According to CCSD(T)//ωB97X-D3(BJ), the gas-phase dissociative electron attachment e⁻ + HfMe4 → HfMe3⁻ + CH3 (remark: not checked against measurements) has a thermodynamic threshold energy at 0 K of 2.82 eV.

At the r2SCAN-D4//ωB97X-D3(BJ) level, the gas-phase ion-pair formation e⁻ + MoO2Me → Mo(O)Me⁺ + O⁻ + e⁻ (remark: not checked against measurements) shows a thermodynamic threshold energy at 0 K of 12.86 eV.

According to PBE0-D3(BJ)//ωB97X-D3(BJ), the gas-phase ion-pair formation e⁻ + AlCl2(NH2) → AlCl(NH2)⁺ + Cl⁻ + e⁻ (remark: not checked against measurements) has a thermodynamic threshold energy at 0 K of 8.82 eV.

According to B2GP-PLYP-D3(BJ)//ωB97X-D3(BJ), dissociative electron ionisation of an isolated NbF₅(AsH₃) molecule giving neutral NbF₄(AsH₃), F⁺ and 2 outgoing electrons (remark: not checked against measurements) has a thermodynamic threshold energy at 0 K of 22.72 eV.

At the B2GP-PLYP-D3(BJ)//ωB97X-D3(BJ) level, F⁻ production by DEA to gas-phase TaF₄(NH₂) with TaF₃(NH₂) as the neutral fragment (remark: not checked against measurements) shows a thermodynamic threshold energy at 0 K of 2.93 eV.

At the PBE0-D3(BJ)//ωB97X-D3(BJ) level, the dissociative (e,2e) ionization of gas-phase AlH₂(SH) to SH⁺ and neutral AlH₂ (remark: not checked against measurements) shows a thermodynamic threshold energy at 0 K of 14.36 eV.

According to PBE0-D3(BJ)//ωB97X-D3(BJ), the gas-phase dissociative electron attachment e⁻ + MoCp(CO)(NO) → MoCp(CO)⁻ + NO (remark: not checked against measurements; a ground state's spin is unsure) has a thermodynamic threshold energy at 0 K of 2.55 eV.

According to r2SCAN-D4//ωB97X-D3(BJ), dissociative electron ionisation of an isolated GeH(SiH₃) molecule giving neutral Ge(SiH₃), H⁺ and 2 outgoing electrons (remark: not checked against measurements) has a thermodynamic threshold energy at 0 K of 16.42 eV.